DFT results

crystal; symmetry; case; method; result
Ca2Au3InAl4; P-4m2; -; r2SCAN meta-GGA; "lattice parameter a 4.348 Å; lattice parameter c 10.97 Å; density 7.156 g cm⁻³; mean nearest-neighbour distance 2.710 Å; mean separation ⟨d⟩ between aluminum and its 4 closest neighbors 2.616 Å"
AgCNO; P2_1/m, #11; Ge-on-N substitution (Ge_N), 1 in 8; r2SCAN+D3(BJ); "lattice parameter a 3.297 Å; b-axis length 6.642 Å; lattice parameter c 5.569 Å; ⟨d_NN⟩ at the dopant site 1.892 Å; ΔV_atom/V_atom 7.430 %"
Ag2AlTe4Zn; I-4, #82; In-on-Al substitution (In_Al), 1 in 4; r2SCAN meta-GGA; "lattice parameter a 6.327 Å; lattice parameter c 12.24 Å; average distance from the dopant site to its 4 nearest neighbors 2.801 Å; ΔV_atom/V_atom 1.223 %"
yttrium scandate (YScO3); R-3, #148; -; r2SCAN meta-GGA; "lattice parameter a 5.542 Å; lattice parameter c 14.71 Å"